formula	space group	system	method	H adsorption energy from a machine-learned potential (structure relaxed with the same potential) [eV]
Y3Cu4Sn4	Immm	(121) surface	PET-MAD, on a structure that it relaxed and DFT didn't	-0.52
Au2PaPb (110) surface	Fm-3m	-	PET-MAD, on a structure that it relaxed and DFT didn't	-0.15